Simulation summary

| Formula | Space group | Theory | Remark | Result |
|---|---|---|---|---|
| Sr$_{0.5}$Pb$_{0.5}$Sn$_{0.75}$Ti$_{0.25}$O$_3$–PbTi$_{0.25}$Sn$_{0.75}$O$_3$ heterointerface, pseudomorphic on KNbO$_3$(001) | - | a dielectric-dependent hybrid+SOC | this method failed a lab check: barrier for electrons | conduction-band offset (PbTi0.25Sn0.75O3 minus Sr0.5Pb0.5Sn0.75Ti0.25O3) -0.510 eV |
| Fm-3m SrO(100) on C2/m AlNbO4(001) | - | r²SCAN+rVV10 | - | W$_{sep}$ 0.843 J m⁻²; closest atomic contact across the interface 1.86 Å; interfacial dipole -1.70 eV |
| P63/mmc Zr(10-11) on I4/mcm SrS2(001), fit 3 | - | r²SCAN+rVV10 with HSE06 band edges | this method failed a lab check: a barrier's change between two metals on one substrate | E$_c$ − E$_F$ at the interface 0.993 eV; E$_F$ − E$_v$ at the interface 1.38 eV |
| BaHBr(001) (P4/nmm)/Si(100) (Fd$\bar{3}$m), lattice match 2 | - | r²SCAN+rVV10 with HSE06 band edges | - | valence-band offset (BaHBr minus Si) -1.84 eV; conduction-band offset (BaHBr minus Si) 1.13 eV |
| film of Ti$_5$Si$_4$(001) (P4$_1$2$_1$2) on GeTe(100) (Fm$\bar{3}$m) | - | r²SCAN+rVV10 | this method failed a lab check: work of separation | W$_{sep}$ 2.04 J m⁻² |
| ScZr on amorphous Al2O3 | - | r²SCAN | a learned potential made the glass; this method failed a lab check: effective work function on HfO₂ | effective metal work function 3.60 eV |
| Fd-3m Co3O4(110) on Pbam Bi2Al4O9(010), fit 2 | - | r²SCAN+rVV10 | - | W$_{sep}$ 0.981 J m⁻²; closest atomic contact across the interface 1.97 Å; interfacial dipole 2.13 eV |
| FeGe/InP(001) metal-semiconductor junction | - | r²SCAN with HSE06 band edges | this method failed a lab check: a barrier's change between two contacts on one III–V crystal; this method failed a lab check: a barrier's change between two nitrides or other such compounds on Si or Ge | E$_c$ − E$_F$ at the interface 0.384 eV; E$_F$ − E$_v$ at the interface 0.952 eV |
| film of TiB$_2$(10$\bar{1}$2) (P6/mmm) on Na$_2$PtO$_2$(001) (Immm) | - | r²SCAN+rVV10 | - | closest atomic contact across the interface 2.02 Å; interfacial dipole 2.39 eV |
| 1L-LaOCl/1L-GeSe | - | r²SCAN+rVV10 with HSE06 band edges | this method failed a lab check: barrier for holes | valence-band offset (GeSe minus LaOCl) 3.09 eV |
| SrGaGe | No. 194 | r²SCAN+rVV10 | - | W$_{ad}$ on Cu(111) (r²SCAN+rVV10) 2.27 J m⁻² |
| ML SnS supported on Al(111) | - | r²SCAN+rVV10 with HSE06 band edges | this method failed a lab check: a barrier's change between two contacts, against spectra | E$_c$ − E$_F$ at the interface 0.838 eV; E$_F$ − E$_v$ at the interface 1.30 eV |